Calculated properties

Calculations on Cd$_5$S$_2$Se$_2$Te (I-4m2) with r2SCANh yield a computed VBM–CBM gap of 1.49 eV. Calculations on GaP (gallium(III) phosphide) (F-43m) (on the lattice of GaAs) with DFT-LDA yield a computed VBM–CBM gap of 0.88 eV. As measured, unstrained GaP (zinc blende, F-43m) has a band gap of 2.26 eV (indirect). With revPBE, we obtain for ordered Zr$_{0.25}$Hf$_{0.75}$Si$_2$ (C222) a computed VBM–CBM gap of 0.00 eV. With GFN1-xTB (tight binding), we obtain for Ge$_5$C$_3$ (P3m1) (at 12 GPa) a computed VBM–CBM gap of 0.00 eV. With SCAN, we obtain for HfPd (Pm-3m) a computed VBM–CBM gap of 0.00 eV. Calculations on ordered InSe$_{0.75}$S$_{0.25}$ (P-3m1) (P-3m1 order with 17% unlike pairs) with PBE+D3 yield a computed VBM–CBM gap of 0.43 eV. With GGA-PBE, we obtain for PtAuNi2Si2 (P3m1) (-1.5% biaxial strain in the (0001) plane) a computed VBM–CBM gap of 0.00 eV. With PBE+D3(BJ), we obtain for WSTe (Pm) (-2% uniaxial strain along [010]) a computed VBM–CBM gap of 0.00 eV.